First-principles data

Calculations on Cr at the Cu(111)/TiN(111) coincidence interface with Ti-terminated TiN (Cu replaced by a solute atom 1.1 Å from the interface, coverage one solute per 0.66 nm², 4 and 3 surface cells matched, relative rotation 30°, TiN strained -2.4% and -2.4%) with DFT (r2SCAN) (remark: not checked against measurements; an idealized interface, with no sites tried inside the TiN) yield an energy change on moving the solute from a substitutional site in bulk Cu to the segregation site of 0.04 eV.
With DFT (r2SCAN), we obtain for fcc Cu symmetric tilt Σ5 (310)/[001] GB with Pt solute (Cu substitutional site, 2.1 Å off the boundary plane, 1 solute/0.81 nm²) (remark: this method missed its lab check) an energy change on moving the solute from a substitutional site in bulk Cu to the segregation site of -0.08 eV.